Calculated properties

We ran r²SCAN on monoclinic Ge2 O6 Zr1 (#15) and found that its density is 4.30 g/cm³, its energy above competing phases is 75 meV/atom and its cohesive energy is 5.75 eV/atom.
When rhombohedral Fe1 Pd6 (#166) is calculated with r²SCAN, the density is 11.11 g/cm³, the energy above competing phases is 92 meV/atom, the cohesive energy is 4.20 eV/atom and the states at Fermi level is 0.71 per eV per atom.
We ran r²SCAN+U on triclinic Cu23 Mg1 O24 (#2) and found that its density is 6.23 g/cm³ and its energy above competing phases is 18 meV/atom.
We ran r²SCAN on Li3LaAs2 (P-3m1) and found that its density is 4.45 g/cm³, its energy above competing phases is -19 meV/atom and its cohesive energy is 3.58 eV/atom.
We ran r²SCAN+rVV10 on rhombohedral Ca1 Ga2 I6 (#148) and found that its density is 4.30 g/cm³, its energy above competing phases is 27 meV/atom and its cohesive energy is 2.83 eV/atom.
We ran r²SCAN on orthorhombic Al1 N1 Ti3 (#63) and found that its density is 4.44 g/cm³, its energy above competing phases is -26 meV/atom, its cohesive energy is 5.57 eV/atom and its states at Fermi level is 0.55 per eV per atom.
We ran r²SCAN+rVV10 on NdDy (R3m) and found that its density is 7.64 g/cm³ and its states at Fermi level is 0.98 per eV per atom.
When triclinic Bi7 Pt1 S48 Sb24 (#1) is calculated with r²SCAN+rVV10, the density is 5.10 g/cm³, the energy above competing phases is 42 meV/atom and the cohesive energy is 3.30 eV/atom.
When tetragonal Be1 Co2 Si1 (#123) is calculated with r²SCAN, the density is 6.84 g/cm³, the energy above competing phases is 81 meV/atom, the cohesive energy is 4.89 eV/atom and the states at Fermi level is 0.28 per eV per atom.
We ran r²SCAN on HfO2 (Pca21) and found that its density is 10.47 g/cm³, its energy above competing phases is 20 meV/atom and its cohesive energy is 7.80 eV/atom. Measurements on HfO2 (phase not stated) find a density of 10.108 g/cm³ (X-ray diffraction) and a cohesive energy of 7.815 eV per atom (heats of formation).
When tetragonal La2 Pb1 Se4 (#122) is calculated with r²SCAN+rVV10, the density is 7.02 g/cm³, the energy above competing phases is 9 meV/atom and the cohesive energy is 5.05 eV/atom.
We ran r²SCAN+rVV10 on cubic Sb1 Sc3 Te3 (#214) and found that its density is 5.34 g/cm³, its energy above competing phases is 8 meV/atom, its cohesive energy is 4.62 eV/atom and its states at Fermi level is 0.06 per eV per atom.
We ran r²SCAN on half-Heusler ScPdSb (#216) and found that its density is 7.11 g/cm³, its energy above competing phases is -202 meV/atom and its cohesive energy is 4.69 eV/atom.
We ran r²SCAN+U on triclinic Fe4 Ge8 Ho1 O28 Y3 (#1) and found that its density is 5.14 g/cm³ and its energy above competing phases is 25 meV/atom.
When tetragonal Gd1 Mg2 Sn1 (#139) is calculated with r²SCAN, the density is 5.26 g/cm³, the energy above competing phases is 197 meV/atom, the cohesive energy is 2.96 eV/atom and the states at Fermi level is 0.51 per eV per atom.
When monoclinic La1 Mg11 Zn1 (#12) is calculated with r²SCAN, the density is 2.60 g/cm³, the energy above competing phases is 2 meV/atom, the cohesive energy is 1.96 eV/atom and the states at Fermi level is 0.36 per eV per atom.